First-principles data

We ran r2SCAN ΔSCF on r2SCAN+rVV10 geometries on a surface Zr atom (bonded to 6 O, and to N of the adsorbate; 1.5 Å below the adsorbate-free surface's top heavy atom) beside the adsorbed product of the step O-Zr(C5H5)(NMe2)2* + H2O → O-Zr(C5H5)(NMe2)(OH)* + HNMe2 (earlier: ZrCp(NMe2)3 binds at O-H and loses NMe2 as HNMe2) on hydroxylated m-ZrO2(-111) at a bridging OH coverage of 4.5 nm⁻² (surface coverage 0.75 nm⁻²) (remark: its lab check passed, but had no case like this; its calibration, in a metal, may not carry over; the product may have lower forms; less sure for a transition metal in a compound) and found that its BE(Zr 3d5/2) relative to E_vac of the surface prior to adsorption (single-line experimental calibration) is 186.05 eV.